DFT (r2SCAN) predicts that an O atom (bonded to 2 In, 1 Ga and 1 Zn; 2.03 Å from the defect) at an O vacancy holding two H (charge +2; as one H on metal and a hydroxyl; the missing O was bonded to 2 Ga and 1 Zn; nearest metals Ga at 2.0 Å, Zn at 2.1 Å, Ga at 2.5 Å, Ga at 3.1 Å and In at 3.4 Å) in InGaZnO<sub>4</sub> (amorphous) (remark: not checked against measurements; a learned potential made the glass; without the cell's charged background, about 0.2 eV higher per unit of positive charge; with the core hole its sign may differ) has an initial-state O 1s binding-energy shift (relative to its element's mean in the defect-free film) of 0.32 eV and an initial-state O 1s binding-energy shift (relative to the same atom without the defect) of 0.30 eV.